{"formula": "thermal ALD of Ru on Ru(0001) from RuF5, then CH3OH", "case": "doses: 10 Pa for 2 s then 100 Pa for 10 s, with 5 s purges", "xc": "a mean-field microkinetic model on optB88-vdW//rev-vdW-DF2 (worse than guessing on published processes)", "remark": "this model missed its lab check; near this end, the outcome rests on a by-product's vapour pressure, which is very unsure; near this end, the cycles swing, perhaps falsely, and their mean is taken", "lower limit of the ALD temperature window (scanned from 50 to 400 °C) [°C]": 175}
{"formula": "thermal ALD of Mo on Mo(111) using MoCl₄ and N₂H₄", "case": "doses: 10 Pa for 2 s then 100 Pa for 10 s, with 5 s purges", "xc": "a mean-field microkinetic model on r2SCAN+rVV10//rev-vdW-DF2 (worse than guessing on published processes)", "remark": "this model missed its lab check; saturation is unsure, as dense layers rebuild the surface", "lower limit of the ALD temperature window (scanned from 50 to 400 °C) [°C]": 350, "highest temperature of the ALD window, scanned from 50 to 400 °C [°C]": 400}
{"formula": "thermally activated ALD of PtSi using Pt(CH₂CHCH₂)₂/Si₂H₆ cycles on PtSi(011) terminated by silicon (cell edges b < a < c)", "case": "doses: 10 Pa for 2 s then 100 Pa for 10 s, with 5 s purges", "xc": "a mean-field microkinetic model on optB88-vdW//rev-vdW-DF2 (worse than guessing on published processes)", "remark": "this model missed its lab check; growth from the precursor alone may be false; the model has no sink for the precursor's carbon, so any that stays limits growth; saturation is unsure, as dense layers rebuild the surface; a dose's limit may be the assumed depth at some temperatures", "lower limit of the ALD temperature window (scanned from 50 to 400 °C) [°C]": 75}
{"formula": "thermal ALD of RuSi on Ru/Si-terminated CsCl-type RuSi(110) from RuF5, then SiH2Cl2", "case": "doses: 10 Pa for 2 s then 100 Pa for 10 s, with 5 s purges", "xc": "a mean-field microkinetic model on r2SCAN+rVV10//rev-vdW-DF2 (worse than guessing on published processes)", "remark": "this model missed its lab check; some by-products' volatility is assumed; saturation is unsure, as dense layers rebuild the surface", "lower limit of the ALD temperature window (scanned from 50 to 400 °C) [°C]": 150}
{"formula": "Rh growth on Rh(111) by thermal ALD with alternating pulses of Rh(acac)3 and H₂O", "case": "doses: 10 Pa for 2 s then 100 Pa for 10 s, with 5 s purges, acac: acetylacetonate", "xc": "a mean-field microkinetic model on r2SCAN+rVV10//rev-vdW-DF2 (worse than guessing on published processes)", "remark": "this model missed its lab check; the model has no sink for the precursor's carbon, so any that stays limits growth; the slab's lower magnetic state isn't used", "lower limit of the ALD temperature window (scanned from 50 to 400 °C) [°C]": 325}
{"formula": "AB-type thermal ALD process (A = Rh(CH₂CHCH₂)(CO)₂, B = SiH₃CH₃) for RhSi on Si-terminated RhSi(011) in the MnP structure (lattice constants b < a < c)", "case": "doses: 10 Pa for 2 s then 100 Pa for 10 s, with 5 s purges", "xc": "a mean-field microkinetic model on rev-vdW-DF2 (worse than guessing on published processes)", "remark": "this model missed its lab check; growth from the precursor alone may be false; the model has no sink for the precursor's carbon, so any that stays limits growth; rests on which adsorbates are assumed to crowd each other; the precursor may go on decomposing, so the real window may end far lower; the film may be impure; a dose's limit may be the assumed depth at some temperatures", "lower limit of the ALD temperature window (scanned from 50 to 400 °C) [°C]": 300}
{"formula": "thermal ALD of RhAl on Al/Rh-terminated RhAl(110) from [RhCl(PF3)2]2, then Al(N(CH3)2)3, then H2", "case": "doses: 10 Pa for 2 s then 100 Pa for 10 s then 100 Pa for 10 s, with 5 s purges", "xc": "a mean-field microkinetic model on rev-vdW-DF2 (worse than guessing on published processes)", "remark": "this model missed its lab check; growth from the precursor alone may be false; the film may be impure", "lower limit of the ALD temperature window (scanned from 50 to 400 °C) [°C]": 250, "highest temperature of the ALD window, scanned from 50 to 400 °C [°C]": 275}
{"formula": "thermally activated ALD of IrSi using IrCl(CO)₃/SiH₂Cl₂ cycles on IrSi(011) terminated by silicon (cell edges b < a < c)", "case": "doses: 10 Pa for 2 s then 100 Pa for 10 s, with 5 s purges", "xc": "a mean-field microkinetic model on rev-vdW-DF2 (worse than guessing on published processes)", "remark": "this model missed its lab check; growth from the precursor alone may be false; the model has no sink for the precursor's carbon, so any that stays limits growth; some by-products' volatility is assumed; saturation is unsure, as dense layers rebuild the surface; rests on which adsorbates are assumed to crowd each other; a dose's limit may be the assumed depth at some temperatures", "lower limit of the ALD temperature window (scanned from 50 to 400 °C) [°C]": 300}
{"formula": "Ir(MeCp)(COD)/N₂O process for thermal ALD of Ir on Ir(111)", "case": "doses: 10 Pa for 2 s then 100 Pa for 10 s, with 5 s purges, cod: 1,5-cyclooctadiene", "xc": "a mean-field microkinetic model on optB88-vdW//rev-vdW-DF2 (worse than guessing on published processes)", "remark": "this model missed its lab check; the model has no sink for the precursor's carbon, so any that stays limits growth", "lower limit of the ALD temperature window (scanned from 50 to 400 °C) [°C]": 325}
{"formula": "thermal ALD process for NbSi₂ with NbBr₅ as the first precursor and SiH₄ as the second reactant on Si-terminated NbSi₂(101̄2)", "case": "doses: 10 Pa for 2 s then 100 Pa for 10 s, with 5 s purges", "xc": "a mean-field microkinetic model on optB88-vdW//rev-vdW-DF2 (worse than guessing on published processes)", "remark": "this model missed its lab check; some by-products' volatility is assumed; saturation is unsure, as dense layers rebuild the surface", "lower limit of the ALD temperature window (scanned from 50 to 400 °C) [°C]": 75}
{"formula": "thermal ALD of Ni2Si on Ni-terminated δ-Ni2Si(100) (axes b < a < c) from NiCp2, then SiHCl3, then H2", "case": "doses: 10 Pa for 2 s then 100 Pa for 10 s then 100 Pa for 10 s, with 5 s purges", "xc": "a mean-field microkinetic model on optB88-vdW//rev-vdW-DF2 (worse than guessing on published processes)", "remark": "this model missed its lab check; the model has no sink for the precursor's carbon, so any that stays limits growth; some by-products' volatility is assumed; a dose's limit may be the assumed depth at some temperatures", "lower limit of the ALD temperature window (scanned from 50 to 400 °C) [°C]": 150}
{"formula": "thermal ALD of NiSi on Ni/Si-terminated NiSi(111) from Ni(tmeda)Cl2, then SiH4, then H2", "case": "doses: 10 Pa for 2 s then 100 Pa for 10 s then 100 Pa for 10 s, with 5 s purges, tmeda: tetramethylethylenediamine", "xc": "a mean-field microkinetic model on rev-vdW-DF2 (worse than guessing on published processes)", "remark": "this model missed its lab check; growth from the precursor alone may be false; the model has no sink for the precursor's carbon, so any that stays limits growth; some by-products' volatility is assumed; rests on which adsorbates are assumed to crowd each other; a dose's limit may be the assumed depth at some temperatures", "lower limit of the ALD temperature window (scanned from 50 to 400 °C) [°C]": 200}
{"formula": "thermal-mode ALD of WSi₂, step 1 WBr₅, step 2 SiH₄, on the Si-terminated tetragonal WSi₂(112) growth surface", "case": "doses: 10 Pa for 2 s then 100 Pa for 10 s, with 5 s purges", "xc": "a mean-field microkinetic model on r2SCAN+rVV10//rev-vdW-DF2 (worse than guessing on published processes)", "remark": "this model missed its lab check; growth from the precursor alone may be false; some by-products' volatility is assumed; saturation is unsure, as dense layers rebuild the surface; a dose's limit may be the assumed depth at some temperatures", "lower limit of the ALD temperature window (scanned from 50 to 400 °C) [°C]": 350, "highest temperature of the ALD window, scanned from 50 to 400 °C [°C]": 400}
{"formula": "thermal-mode ALD of MoSi₂, step 1 Mo(C₆H₆)₂, step 2 SiH₂I₂, on the Si-terminated tetragonal MoSi₂(112) growth surface", "case": "doses: 10 Pa for 2 s then 100 Pa for 10 s, with 5 s purges", "xc": "a mean-field microkinetic model on rev-vdW-DF2 (worse than guessing on published processes)", "remark": "this model missed its lab check; the model has no sink for the precursor's carbon, so any that stays limits growth; some by-products' volatility is assumed; saturation is unsure, as dense layers rebuild the surface; rests on which adsorbates are assumed to crowd each other; the precursor may go on decomposing, so the real window may end far lower; the film may be impure", "lower limit of the ALD temperature window (scanned from 50 to 400 °C) [°C]": 375}
{"formula": "thermal ABC-type ALD of NiSi₂ (A = NiCl₂, B = SiH₄, C = H₂) on Si-terminated NiSi₂(111)", "case": "doses: 10 Pa for 2 s then 100 Pa for 10 s then 100 Pa for 10 s, with 5 s purges", "xc": "a mean-field microkinetic model on r2SCAN+rVV10//rev-vdW-DF2 (worse than guessing on published processes)", "remark": "this model missed its lab check; growth from the precursor alone may be false; some by-products' volatility is assumed; saturation is unsure, as dense layers rebuild the surface; a dose's limit may be the assumed depth at some temperatures", "lower limit of the ALD temperature window (scanned from 50 to 400 °C) [°C]": 400, "highest temperature of the ALD window, scanned from 50 to 400 °C [°C]": 400}
{"formula": "thermal ALD process for CoSi₂ with CoCl₂ as the first precursor and SiH₃N(CH₃)₂ as the second reactant on Si-terminated CoSi₂(111)", "case": "doses: 10 Pa for 2 s then 100 Pa for 10 s, with 5 s purges", "xc": "a mean-field microkinetic model on optB88-vdW//rev-vdW-DF2 (worse than guessing on published processes)", "remark": "this model missed its lab check; growth from the precursor alone may be false; some by-products' volatility is assumed; saturation is unsure, as dense layers rebuild the surface; a dose's limit may be the assumed depth at some temperatures; near this end, the cycles swing, perhaps falsely, and their mean is taken", "lower limit of the ALD temperature window (scanned from 50 to 400 °C) [°C]": 250}
{"formula": "thermal IrAl ALD (substrate: Al/Ir-terminated IrAl(110), pulse sequence: Ir(CH₂CHCH₂)(CO)₃, Al(N(CH₃)₂)3, H₂)", "case": "doses: 10 Pa for 2 s then 100 Pa for 10 s then 100 Pa for 10 s, with 5 s purges", "xc": "a mean-field microkinetic model on optB88-vdW//rev-vdW-DF2 (worse than guessing on published processes)", "remark": "this model missed its lab check; growth from the precursor alone may be false; the model has no sink for the precursor's carbon, so any that stays limits growth; near this end, the cycles swing, perhaps falsely, and their mean is taken", "lower limit of the ALD temperature window (scanned from 50 to 400 °C) [°C]": 300}